DFT results

Formula & Space group & System & Functional & Remark & Result \\
\hline
amorphous indium-gallium oxide (1:5 In:Ga) & - & O atom (bonded to 1 In and 2 Ga; 3.10 Å from the defect) at interstitial H (charge -1; as a hydroxyl; nearest metals Ga at 2.5 Å, In at 2.7 Å, Ga at 2.7 Å, Ga at 2.9 Å and Ga at 2.9 Å) & r2SCAN meta-GGA & not checked against measurements; a learned potential made the glass; metals trap two of the electrons, and in HSE06 such forms are almost never as stable as charge +1; without the cell's charged background, about 0.2 eV higher per unit of positive charge; with the core hole its sign may differ & initial-state O 1s core-level shift (CLS) from the mean O binding energy in the defect-free film -0.18 eV; initial-state O 1s core-level binding energy shift relative to the same atom in the defect-free structure -0.06 eV \\
amorphous indium-gallium oxide (2:1 In:Ga) & - & In atom (neighbours O at 2.12, 2.12, 2.17, 2.18 and 2.44 Å; H at 1.93 Å; nearest metal Ga at 3.06 Å; 1.93 Å from the defect) at interstitial H (charge -1; as H on metal; nearest metals In at 1.9 Å, In at 1.9 Å, Ga at 2.3 Å, In at 3.2 Å and Ga at 3.3 Å) & HSE06 ΔSCF on r2SCAN geometries & not checked against measurements; a learned potential made the glass; usually not the lowest form at this charge; without the cell's charged background, about 0.2 eV higher per unit of positive charge & indium 3d core-level binding energy minus its mean value in the film without defects -0.03 eV \\
BN & F-43m & Er on B's site & DD-RSH-CAM & not converged with the cell's size & zero-phonon energy for electron capture at a centre of charge +1 5.90 eV; lattice reorganization energy λ (e⁻ capture, initial q = +1) 0.75 eV; mean phonon energy ħω for electron capture at q = +1 96 meV; classical activation energy for non-radiative electron capture by a centre of charge +1 8.91 eV; Eem (radiative e⁻ capture, initial charge +1) 5.15 eV; emission FWHM at 300 K for electron capture in charge state +1 0.64 eV \\
β-Si3N4(0001) with NH2 and NH coverages of 6.0 and 6.0 nm⁻² & - & etch step (*N)2(*NH)Si(CH3) + HF(g) + H2O(g) → (*N)2SiF(CH3)···*NH2 + H2O(g) (HF adding across the Si-N back bond (to *NH), with H2O as the proton's relay), computational cell spanning 1.50 nm² in the surface plane & r2SCAN+rVV10 & - & change in zero-point energy from the separated reactants to the transition state 0.22 eV; zero-point energy correction to the reaction energy from separated reactants to separated products 0.16 eV \\
amorphous Ga-Zn oxide (Ga:Zn = 2:1) & - & O atom (bonded to 1 Ga and 3 Zn at 1.81 to 2.46 Å), defect-free, quenched sample 7 & HSE06 on r2SCAN geometries & such values missed their lab check; a learned potential made the glass & NQCC C_Q for ¹⁷O 3.89 MHz \\
InGaZnO4 & P2/m & complex of O-site N and H at an interstitial site, cation-ordered structure, O site coordinated by 2 Ga + 2 Zn, average distance 2.03 Å, total magnetic moment 1 μB for q = +1 and 0 μB for q = 0, metastable configuration for q = 0 & r2SCAN + one-dimensional multiphonon theory with HSE06 coupling & one charge is never the lowest (negative U); the pair isn't bound at some charges; depends on where the coupling is taken; such values missed their lab check badly, and real capture can be far faster & direct multiphonon electron capture cross-section at 300 K, charge state +1 1.8e-14 cm² \\
reaction Co(iPr-amd)2* → Co(CH3CH(CH3)NC(CH2)NCH(CH3)CH3)(iPr-amd)* + H* on Si-terminated CoSi2(111) precovered with 4.0 CH3 per nm² & - & 1.49 nm² cell, iPr-amd: N,N'-diisopropylacetamidinate & r2SCAN+rVV10//rev-vdW-DF2 & the same calculation in rev-vdW-DF2 missed its lab check on clean surfaces' barriers; may be bound too weakly, as this method favours another spin & transition-state energy relative to the adsorbed reactant 1.48 eV; Ea,app (from the gas-phase reactant) 0.55 eV \\
the aqueous cleavage of the Si-H bond of SiH2(OH)-H by F⁻ & - & 3 further explicit waters, etchant at 1 mol/L, associative path & PBE0-D3(BJ)/SMD//B3LYP-D4 & this method missed its lab check; no saddle was found, so a constrained structure stands in for it; in ωB97M-V/SMD it lies below a neighboring minimum, so is no barrier from that side & Gibbs free energy change ΔG on going from the separated reactants to the second TS (Si–H scission) at 25 °C 75.6 kJ/mol \\
TiSi2O6 (amorphous) & - & reaction Si-O + H2O → Si-OH + H-O of one molecule with one Si-O bond, at one 1.61 Å bond between the attacked Si (bonded to 4 O) and the leaving O (bonded to 1 Si and 2 Ti, at 111° and 138° to the bond), selected for its low transition state & r2SCAN+rVV10 & a learned potential made the glass; other bonds change too; the attacked bond doesn't fully break; counted from a lower form of the glass & zero-point vibrational energy (ZPVE) correction to the saddle-point energy relative to the free molecule and the gas-free glass 0.08 eV; ΔE_ZPE for the reaction (starting from the free gas and the empty glass) 0.13 eV \\
Mo2C & Pbcn & vacancy-assisted Nb migration, replacing molybdenum, paired with a molybdenum vacancy, with a < c < b & optB86b-vdW on r2SCAN geometries & not checked against measurements & vacancy–solute binding energy, positive for attraction 0.02 eV \\
Ge & - & Sn-vacancy complex, most stable geometry for each charge state & r2SCAN meta-GGA & - & relaxation volume at charge -2, Fermi level at the top of the valence band -14.2 Å³; defect relaxation volume in charge state -2 at EF = E_CBM -29.1 Å³; ∂E^f/∂ε_biax, (001) plane, tensile ε > 0, q = -2, EF = VBM 83 meV/%; lowest slope of formation energy vs. tensile strain among defect orientations, uniaxial stress along [110], charge -2, Fermi level at the valence band maximum -32 meV/%; upper limit over orientations of the formation energy vs. tensile strain slope, uniaxial stress along [110], charge -2, Fermi energy at the valence band edge 113 meV/% \\
I-elimination step cyclo[CH(SiI2)CHCHCHCH]* → cyclo[CH(SiI)CHCHCHCH]* + I* on a Ti5Si3(0001) slab with Si/Ti termination & - & - & rev-vdW-DF2 & this method missed its lab check; the surface itself rearranges; the program warned about an electronic state & transition-state energy relative to the adsorbed reactant 0.64 eV \\
Pb2ZrTiO6 & R3m & Zr-site Ni, best-case growth conditions for incorporation, μ_Ni = -1.31 eV and μ_Zr = -9.04 eV with the elemental standard states as zero & r2SCAN with HSE06 band edges & not checked against measurements & energy of defect formation with the Fermi level at the gap centre -0.67 eV \\
bixbyite In2O3 & - & complex of In-site Sn and a missing In atom, In sites with 6 O ligands, mean bond length 2.18 Å, and 6 O ligands, mean bond length 2.19 Å, net spin moment 1 μB when the charge is +1 and 0 μB when it is 0 & HISS & one charge is never the lowest (negative U); such values missed their lab check & vertical optical ionization energy, electron to the conduction band, initial charge state 0 2.76 eV \\
clean Cu(110) & - & ordered monolayer of the carboxylic acid C5H10O2 (R-COOH → RCOO* + ½ H2, R = butyl), molecular coverage 4.46 nm⁻², 2 per periodic cell & BEEF-vdW on rev-vdW-DF2 geometries & not checked against measurements & WF of the uncoated surface 4.65 eV \\
the aqueous oxidation of the Ge-H bond of Ge(GeH3)(SiH3)2-H (a cluster model of SiGe) by peracetic acid & - & 3 further explicit waters, etchant at 1 mol/L, one-step oxidation & ωB97M-V/C-PCM//B3LYP-D4 & this method missed its lab check & free energy of the pre-reaction complex with respect to the isolated reactants at 25 °C 36.6 kJ/mol; G_rel of the product complex (25 °C, reference: infinitely separated reactants) -322.5 kJ/mol \\